Crystal & Symmetry & Case & Method & Density of states within about 0.4 eV of the Fermi energy [states/eV per atom] \\
\hline
Hf2Zr5C7 & R-3m & neutral Zr vacancy (site 1 of 3), 42-atom cell & PBEsol & 0.279 \\
ScSnO$_2$ & R$\bar{3}$m & - & PBEsol & 0.123 \\
Rh4Pt & I4/m & neutral Rh vacancy, 30-atom cell & r2SCAN & 1.391 \\
Sc2AuGa3 & P3m1 & - & r2SCAN & 0.264 \\
La$_2$Cu$_2$GeSn & P$\bar{6}$m2 & arsenic atom occupying a germanium lattice site (AsGe), 1 in every 4 substituted & PBEsol & 0.582 \\
CaGe$_2$ & P$\bar{3}$m1 & - & PBEsol & 0.231 \\
TaNb$_9$C$_5$ & P3m1 & silicon atom occupying a carbon lattice site (SiC) (site 5 of 5), 6.67% Si doping & r2SCAN+SOC & 0.420 \\
Zr$_4$SnS$_8$ & R$\bar{3}$m & neutral native sulfur interstitial (S$_\text{i}$), 26-atom supercell & PBEsol & 0.362 \\